Simulation summary

CCSD(T)//ωB97X-D3(BJ) predicts that the gas-phase electron-impact dissociative ionization e + GeH3Br → GeH3⁺ + Br + 2e (remark: not checked against measurements) has a thermodynamic threshold (T = 0 K) of 11.44 eV.
r²SCAN+rVV10 predicts that a surface Si atom (bonded to 3 Si, and to N of the adsorbate; 0.4 Å below the adsorbate-free surface's top heavy atom) beside intact adsorbed Co(CO)3(NO) on adsorbate-free Si(100) with buckled Si-Si dimers in a p(2×2) arrangement (surface coverage 0.85 nm⁻²) has a minimum Si–Si bond length of 2.31 Å, a longest Si–Si bond length of 2.46 Å and a length of the Si-N bond to the adsorbed species of 1.78 Å.
DFT (r2SCAN) gives interstitial N next to interstitial N in monoclinic HfO2 (P21/c) (in its lowest form at each charge) (remark: not checked against measurements) a charge-state +2 relaxation volume, Fermi level pinned to the valence band edge of 15.8 Å³, a relaxation volume in charge state +2 with the Fermi level at the conduction band minimum of 17.6 Å³, a rate of change of the formation energy with equibiaxial tensile strain in (001), charge +2, Fermi level at the top of the valence band of -154 meV/% and a formation energy change per unit tensile strain under [100] uniaxial stress, q = +2, EF at the valence band maximum of -46 meV/%.
ωB97M-V//r²SCAN+rVV10 predicts that the reaction O-SiMe3* + OH → O-SiMe2(CH2)* + H2O (hydrogen abstraction by a radical; following O-H* + SiMe3(NMe2) → O-SiMe3* + HNMe2; the grafted Si is bonded to one O of the surface) on α-cristobalite SiO2(101) with 4.9 single silanols per nm² (1.63 nm² cell) (remark: not checked against measurements; no saddle was found) has an overall reaction barrier, maximum energy rise from any state to a subsequent state, including product desorption of 0.11 eV.
DFT-PBEsol predicts that the (41-54) twin in WC-type MoP (remark: not checked against measurements) has a σGB (grain boundary energy) of 1.821 J/m².
hybrid DFT (HSE06) predicts that a C interstitial defect in 2H-molybdenum(IV) telluride (atoms exchanged with reservoirs of the pure elements) (remark: a lower state may be missing; not checked against measurements) has a defect formation energy E^f for a mid-gap Fermi level of 2.71 eV, a most stable charge state with the Fermi level at midgap of 0.00 e, a formation energy E_f of the defect with charge +2 for a Fermi level at the top of the valence band of 2.32 eV, a formation energy E_f of the defect with charge +1 for a Fermi level at the top of the valence band of 2.48 eV and a formation energy E_f of the defect with charge 0 for a Fermi level at the top of the valence band of 2.71 eV.
LAK ΔSCF on r²SCAN geometries gives an In atom (with a share of the trapped electrons; neighbours O at 2.10, 2.23, 2.25, 2.36 and 2.44 Å; nearest metal In at 2.79 Å; 5.1 Å from the defect) at interstitial H (charge -1; as a hydroxyl; nearest metals Zn at 2.4 Å, Ga at 2.5 Å, Ga at 2.5 Å, In at 2.7 Å and Zn at 3.2 Å) in am-InGaZnO4 (remark: not checked against measurements; a learned potential made the glass; metals trap two of the electrons, and in HSE06 such forms are almost never as stable as charge +1; includes a lasting rearrangement of the glass; without the cell's charged background, about 0.2 eV higher per unit of positive charge) a ΔEB(In 3d) with respect to the pristine-film In average of -0.36 eV.
r²SCAN on HSE06 geometries gives a complex of a Zn vacancy and Mg at the Zn position in B4 zinc monoxide (charge +1, spin 3/2, about Cs symmetry, nucleus: O with 3 Zn at 2.01 to 2.02 Å, 3.63 Å from the atom with the most spin) a CQ(¹⁷O) of -6.98 MHz and a net spin within the atom's Voronoi cell of 0.580 electrons.
RPBE//rev-vdW-DF2 predicts that the reaction Al(C2H5)2(Cp)* → Al(C2H5)(Cp)* + C2H5* on Al/Ir-terminated IrAl(110) (remark: this method puts whole depositions too far uphill) has a reaction energy for separately adsorbed reactants and products of -0.49 eV.
DFT-PBEsol gives (La, Ta)-codoped t-Hf0.5Zr0.5O2 (P42/nmc) with dopants on 12.5% and 12.5% of cation sites, respectively (unstressed, disorder represented by a single Hf12Zr12La4Ta4O64 quasirandom cell) (remark: not checked against measurements; the tetragonal cell is distorted, and is tetragonal only on average) a minimum pseudocubic lattice parameter of 5.149 Å, a median of the three pseudocubic lattice parameters of 5.164 Å and a pseudocubic long-axis length of 5.192 Å.
r²SCAN-D4//ωB97X-D3(BJ) predicts that the gas-phase dissociative electron attachment e⁻ + Si(allyl)(OMe)3 → Si(allyl)(OMe)2 + OCH3⁻ (remark: not checked against measurements) has a thermodynamic threshold (T = 0 K) of 3.28 eV.
LC-ωPBE-D3(BJ)/SMD//B3LYP-D4 predicts that the aqueous cleavage of the Si-N bond of Si(NHSiH3)2F-NHSiH3 (a cluster model of silicon nitride) by NH2OH (by its O) (3 extra explicit H2O, [etchant] = 1 M, associative pathway) (remark: this method missed its lab check) has a G_rel of the 3rd TS (Si-N bond-breaking step, T = 25 °C, zero at isolated reactants) of 43.2 kJ mol⁻¹ and a Gibbs free energy of the product complex relative to the separated reactants at 25 °C of -0.5 kJ mol⁻¹.
rev-vdW-DF2 gives the reaction SiClOCH(CH2N(CH3)2)(CH3)* → SiOCH(CH2N(CH3)2)(CH3)* + Cl* on Ni/Si-terminated NiSi(111) (remark: not checked against measurements) a reaction energy for separately adsorbed reactants and products of -0.72 eV.
PBE0-D3(BJ)//ωB97X-D3(BJ) predicts that the gas-phase dissociative ionization e⁻ + B(iPr)Cl2 → B(iPr)Cl⁺ + Cl + 2 e⁻ (remark: not checked against measurements) has a thermodynamic threshold (T = 0 K) of 11.68 eV.
ωB97M-V//ωB97X-D3(BJ) predicts that gas-phase negative ion formation via e⁻ + CdF2 → CdF + F⁻ (remark: not checked against measurements) has a thermodynamic threshold (T = 0 K) of 1.15 eV.
harmonic transition-state theory on optB88-vdW//rev-vdW-DF2 predicts that BHCl2(a) → BCl2(a) + H(a) on the Cu(111) facet (remark: the same calculation in rev-vdW-DF2 missed its lab check on barriers) has a log10 of the forward rate constant in s⁻¹ at 200 °C of 8.2, a log10 of the forward rate constant in s⁻¹ at 300 °C of 9.2, a log10 of the forward rate constant in s⁻¹ at 400 °C of 9.9, a base-10 logarithm of the per-site reverse rate constant in s⁻¹ at 300 °C and unit coverages of 10.5 and a log₁₀ of the surface reaction probability per collision from the gas phase at 300 °C of -2.1.
r²SCAN ΔSCF on r²SCAN+rVV10 geometries gives a C atom (in C5H16NSi, which has no bond to the surface; bonded to 3 H and Si; C-Si 1.85 Å; one of 2 alike) of reacted SiMe3(NMe2) (turned into C5H16NSi (with H from the slab, with no bond to the surface)) on anatase TiO2(001) hydroxylated to 4.7 terminal OH groups/nm² (surface coverage 0.78 nm⁻²) (remark: not checked against measurements; the real surface's full reconstruction is left out; other products may be lower) a C 1s CLS (reference: C bonded to 3 H and 1 Si in gaseous TMSDMA) of 0.62 eV, an initial-state C 1s binding-energy shift vs. C bound to 3 H and Si in gas-phase (dimethylamino)trimethylsilane (DMATMS) of 1.62 eV and a C 1s binding energy shift due to final-state screening (reference: carbon attached to 3 H and one Si in an isolated SiMe3(NMe2) molecule) of -1.00 eV.
B2GP-PLYP-D3(BJ)//ωB97X-D3(BJ) predicts that the reaction HfOBr(g) → HfO(g) + Br(g) (remark: not checked against measurements) has a BDE at 0 K of 3.65 eV.
r²SCAN-D4//PBE0-D3(BJ) predicts that the gas-phase reaction WHCl4 → WCl3 + HCl (remark: not checked against measurements) has a reaction enthalpy ΔHr at T = 298 K of 150.5 kJ mol⁻¹.
rev-vdW-DF2 gives the band of the symmetric C-H stretch of CH3 bonded to Si (3 modes per cell) at the reacting site after the step Ge-H* + SiMe3(NMe2) → Ge-SiMe3* + HNMe2 on H/Ge(100)-(2×1) at 1 ML coverage (one H on each dimerized Ge) (in-plane cell area of 1.3 nm²) (remark: the product may have lower forms) a bond length averaged over the stretching bonds of 1.103 Å.
PBEsol + Landauer transport gives interstitial B at the (112)[1-10] symmetric tilt grain boundary in C11b MoSi2 (solute coverage 1.22 atoms/nm²) (remark: the same calculation in r2SCAN missed its lab check on pure metals' clean boundaries; may not be converged; sensitive to the cell, as the crystal has few channels) a solute-induced increase in specific grain boundary resistance of -1 fΩ m², an areal resistance of 12.7 fΩ m², an average electron reflection coefficient of 64.7 % and a ballistic Landauer conductance per unit area of 0.05090 ×10¹⁵ S/m².
r²SCAN-D4//ωB97X-D3(BJ) gives O⁻ formation from gaseous HCHO by electron-induced ion-pair dissociation, leaving CH2⁺ (remark: not checked against measurements) a thermodynamic threshold (T = 0 K) of 16.50 eV.
RPBE on r²SCAN geometries predicts that a recoiling Mg atom in MgO (Fm-3m) (bonded to 6 O, 184-atom cell at 0 K, kicked about 3° off [211], 37° from pointing at a bonded neighbour, on a line that passes 1.1 Å from the O atom 3.5 Å ahead, one trajectory after a recoil of 56.3 eV) (remark: not checked against measurements) has a maximum potential energy along the trajectory relative to the perfect crystal of 40.83 eV.
r²SCAN+rVV10 predicts that the antipolar Pbca phase of HfO2 with La and W substituted on 12.5% and 6.25% of the cation sites, respectively (unstressed, disorder represented by a single Hf26La4W2O64 quasirandom cell) has a volume per cation of 34.37 Å³.
ωB97M(2)//PBE0-D3(BJ) gives gaseous TaBr5 (10 Pa in 100 Pa N2) (remark: not checked against measurements) a log10 of the monomeric fraction of all formula units in equilibrium at 100 °C of 0.0, a log10 of the monomeric fraction of all formula units in equilibrium at 200 °C of 0.0, a log10 of the monomeric fraction of all formula units in equilibrium at 300 °C of 0.0 and a log10 of the monomeric fraction of all formula units in equilibrium at 400 °C of 0.0.
r²SCAN+rVV10 predicts that polar orthorhombic (Pca21) HfO2 with Y on 12.5% of the cation sites and compensating vacancies on 3.12% of the O sites (zero stress, single Hf28Y4O62 SQS, homogeneous polarization switching via Pbcm, O ions crossing the cation planes) has an anion switching displacement relative to the cations (mean) of 0.760 Å and an effective anion charge averaged over the switching path of -2.02 e.
r²SCAN ΔSCF on r²SCAN+rVV10 geometries predicts that a C atom (bonded to O and 3 C) of intact adsorbed tBuOH on (2×2)-O_hcp/Ru(0001) at θ_O = 0.25 (surface coverage 0.99 nm⁻²) (remark: its lab check passed, but had no case like this; the hole is probably overscreened in this small cell) has a C 1s binding energy (referenced to the Fermi level, calibrated to one measured line) of 286.63 eV.
r²SCAN+rVV10 predicts that CdHfO3 perovskite (fully relaxed, R3c, pseudocubic setting, a ≤ b ≤ c) (remark: not checked against measurements) has an average Hf polar off-centering along a of 0.081 Å, a b component of the average Hf polar displacement of 0.081 Å, a site-averaged Hf polar displacement δc of 0.081 Å and an ionic polarisation using formal charges of 37.8 μC/cm2.
ωB97M-V/C-PCM//B3LYP-D4 gives the reaction of Si(NH2)3(NHSiH3) with H3PO4 in aqueous solution to form NH3 and Si(NH2)2(NHSiH3)(OP(O)(OH)2) (1 M undissociated species in pure water, implicit solvent only) (remark: checked against only a few measurements) a ΔG of reaction (25 °C) of -70.6 kJ mol⁻¹.
r²SCAN ΔSCF on r²SCAN+rVV10 geometries gives an O atom (in CO; bonded to C) of reacted CO2 (split into O (on Al and Ni) and CO (on Ni)) on clean NiAl(110) surface (surface coverage 1.08 nm⁻²) (remark: its lab check passed, but had no case like this; other products may be lower) an O 1s binding energy (referenced to the Fermi level, calibrated to one measured line) of 532.45 eV.
DFT (LDA) gives an R-type WSe2 homobilayer with AbA BcB stacking (compressive normal stress of 0.5 GPa across the layers, letters run bottom to top, capital letters denote anions) (remark: not checked against measurements) a computed electronic band gap of 1.25 eV.
rev-vdW-DF2 on r²SCAN+rVV10 geometries gives one H2O molecule in AlN in non-crystalline form (most stable location in one simulation box, center-to-nearest-atom distance in undisturbed glass: 2.11 Å, shortest contact: H···N 1.39 Å) (remark: not checked against measurements; a learned potential made the glass; for the intact gas, which may also react with the glass) an incorporation energy E_inc (free-gas reference, negative means bound) of 0.84 eV.